DFT results

Formula; Space group; Case; Functional; Remark; Result
cubic BP; F-43m; pure shear stress on the (111) plane in the [11-2] direction; RPBE; -; "true shear stress τ at γ = 42% 26.0 GPa; true shear stress τ at γ = 45.5% 26.3 GPa; true shear stress τ at γ = 46.4% 26.4 GPa"
SiO2 on Si0.5Ge0.5(001) pseudomorphic to Si; -; "Si atom (bonded to 2 Si at 2.31 to 2.34 Å and 1 Ge at 2.44 Å; 0.0 Å from the defect's centre; 0.7 Å into the Si0.5Ge0.5 from the interface) at a Si dangling bond (backed by two Si and one Ge, a centre of the Pb family) (charge -1; 0.7 Å into the Si0.5Ge0.5 from the interface) in a stack"; PBEsol ΔSCF on HSE06 geometries; "atoms' shifts narrowly missed their lab check; one small model of the interface; the alloy is an ordered stand-in; the frozen core made Si's shifts 12% too large in test molecules"; "change in the same atom's Si 2p binding energy on introducing the defect -1.20 eV; initial-state component of the Si 2p CLS vs. the same atom in the defect-free cell -0.97 eV; final-state term of ΔEB(Si 2p) relative to the same atom in the defect-free model -0.23 eV"
silicon (100)-(2×1) with each dimer atom bonded to one hydrogen, after 6.8 per nm² of the hydrogen is replaced by chlorine; -; one impact of a neutral 25 eV Ar atom, perpendicular incidence, path 1.95 Å from Cl lying 1.9 Å above the top and 1.23 Å from Si lying 2.5 Å below the top, slab temperature 0 K, at the time of largest force on the projectile; r²SCAN; "not checked against measurements; one trajectory, not a mean"; potential energy V (zero for the slab at rest with the projectile far away) 14.06 eV
Y on Al's site near the interface of amorphous Al2O3 on amorphous InGaZnO4; -; 0.5 Å into the amorphous InGaZnO4 from interface 2, at a site bonded to 4 O; HSE06; one site in one model; "total spin moment in charge state 0 0.00 Bohr magnetons; nearest-neighbor distance of the Y atom, to O, charge state 0 2.142 angstrom; IAO-based partial atomic charge on Y at total charge 0 1.30 e"
reduced-density amorphous InGaZnO4 (ρ = 5.24 g cm⁻³); -; "O atom (bonded to 3 In and 1 Zn; 2.78 Å from the defect) at interstitial H (charge +1; as a hydroxyl; nearest metals Ga at 2.4 Å, Ga at 2.6 Å, In at 2.8 Å, In at 3.1 Å and Zn at 3.3 Å)"; LAK on r2SCAN geometries; "such values missed their lab check; a learned potential made the glass; includes a lasting rearrangement of the glass; the sign means little, as η is near 1"; C_Q(¹⁷O) 2.79 MHz
alpha-quartz SiO2; -; B-on-Si substitution next to the Cu interstitial, μ_tot(q = -1) = 1 μB, μ_tot(q = -2) = 0 μB, q = -2 in a metastable atomic configuration; HISS; one charge is never the lowest (negative U); "offset ΔQ of the potential energy curve minima for charge states -1 and -2 2.72 amu^½ Å; maximum atomic displacement between charge states -1 and -2 0.27 angstrom"
β-Ga2O3; C2/m; C on O's site, charge -1, spin 1/2, on the O site with 3 Ga at a mean 1.87 Å, about Cs symmetry, nucleus: O with 3 Ga at 1.87 to 1.94 Å, 3.06 Å from the atom with the most spin, mean of 2 alike; DD-PBE0 on HSE06 geometries; -; "¹⁷O isotropic hyperfine coupling constant -7.17 MHz; anisotropic ¹⁷O hyperfine coupling constant b (A∥ = a + 2b) -2.25 MHz; ¹⁷O NQCC 4.96 MHz; net unpaired spin inside the atomic Voronoi polyhedron 0.012 electrons"
free-standing hexagonal BN monolayer with one N atom replaced by Fe; -; -; r2SCAN+rVV10; "the conduction band edge is a weakly bound state; such values missed their lab check"; "(+2/+1) level's depth below the conduction band minimum 7.09 eV; (+1/0) level's depth below the conduction band minimum 4.04 eV; (0/-1) level's depth below the conduction band minimum 1.16 eV"
V_O with 2 N substituting for 2 adjacent O, near the amorphous La2O3/amorphous SiO2 interface; -; 1.8 Å into the a-La2O3 from interface 1; TASK; "one site in one model; a metastable level in HSE06; the glass itself may hold the carrier; the defect moves or rebonds away from this site; includes a wider rearrangement of the stack; the same calculation in HSE06 missed its lab check"; "(0/-1) charge transition level above the VBM of amorphous La2O3 4.25 eV; (-1/-2) charge transition level above the VBM of amorphous La2O3 4.12 eV"
tetragonal TiTaN2; I41/amd; Rh-on-N substitution, ordered phase of the alloy; optB86b-vdW on r2SCAN geometries; not checked against measurements; E_sol(Rh) vs. bulk Rh and N2 5.95 eV
Ca and Hf co-doped wurtzite AlN (8.33% and 8.33% of cation sites, respectively); -; (0001) thin film, +3% epitaxial strain, one Al40Ca4Hf4N48 SQS supercell, lowest unconstrained path found for ferroelectric switching of 48 f.u.; r2SCAN+rVV10; not checked against measurements; switching barrier Eb 60.4 meV per formula unit
reaction Cu(hfac)(vtms)(g) + 21/8 O3(g) → Cu(s) + vtms(g) + 5/4 CF4(g) + 7/8 CO2(g) + 23/8 CO(g) + 21/8 O2(g) + HF(g); -; hfac: hexafluoroacetylacetonate, vtms: vinyltrimethylsilane, SiC5H12; RPBE//rev-vdW-DF2; this method missed its lab check, putting depositions too far uphill; "reaction energy without zero-point or thermal corrections -8.23 eV; Gibbs free energy change at 200 °C for gaseous reactants and products each at 1 bar -12.98 eV; Gibbs free energy change at 300 °C for gaseous reactants and products each at 1 bar -13.90 eV; Gibbs free energy change at 400 °C for gaseous reactants and products each at 1 bar -14.82 eV"